First-principles data

Pb₃ZrTi₂O₉ [Cmm2, orthorhombic]
functional: MACE-MPA-0 (machine-learned potential)
volume: 14.8 A^3/atom

LiAg [Pm3̄m, cubic], on the lattice of LiIn
functional: PW91
DOS within ~0.2 eV of EF: 0.306 states/eV per atom

ordered Zn₀.₅Hg₀.₅Br₂, free-standing 2D crystal, +1.2% biaxial strain in its plane
functional: PBE+D4
mh* (harmonic average over directions): 0.833 m0
strain energy: 1.468 meV atom⁻¹
avg. in-plane σ2D (tension > 0): 0.492 N/m

HfAu [Pm3̄m, cubic], on the lattice of HfCu
functional: MACE-MPA-0 (machine-learned potential)
single-crystal elastic constant C11: 265.7 GPa
single-crystal elastic constant C12: 277.9 GPa
single-crystal elastic constant C44: 142.7 GPa

ordered Ge₀.₅Si₀.₅C [P6̄m2, hexagonal], at 4 GPa
functional: PBEsol+D3(BJ)
calculated energy gap: 0.00 eV

NiBi2S2Te2, sheet
functional: LDA (VWN)
calculated energy gap: 0.00 eV

SrPbTi2O6 [Pmm2], +3.6% uniaxial strain along [010], other dimensions held
functional: DFT-PBE
remark: doubtful
mh* (harmonic average over directions): 1.481 m0

Ti3NbN4 [P4/mmm]
functional: MACE-MPA-0 (machine-learned potential)
volume: 9.9 A^3/atom

hcp Rh [P63/mmc], +2.4% uniaxial strain along [11-20], other dimensions held
functional: DFT-PBE
DOS within ~0.2 eV of EF: 1.823 states/eV per atom
strain energy: 9.423 meV atom⁻¹
uniaxial tensile stress (negative in compression): 8.978 GPa

rock salt LiCl [Fm3̄m, cubic]
functional: DFT (r2SCAN)
electron effective mass m*: 0.48 m0

L12 PtFe₃ [Pm3̄m, cubic]
functional: revPBE
magnetic moment per atom: 2.18 μB per atom
measured: saturation moment per atom 2.2 μB (Cu3Au (L1_2) type, ordered, extrapolated to 0 K, magnetization)

Sc₂Ru₃Co₃C₂ [P4̄m2, tetragonal]
functional: PET-OMat-S (machine-learned potential)
arithmetic mean of the Voigt and Reuss shear moduli: 111.5 GPa
E_Hill: 284.3 GPa
single-crystal elastic constant C11: 397.9 GPa
single-crystal elastic constant C12: 116.6 GPa
single-crystal elastic constant C13: 117.0 GPa
single-crystal elastic constant C33: 391.9 GPa